Simulation summary

reaction Mo(C6H6)(CO)3(g) + O3(g) → Mo(s) + C6H6(g) + 3 CO2(g) by CCSD(T) with measured sublimation enthalpies => reaction enthalpy at 298 K -9.45 eV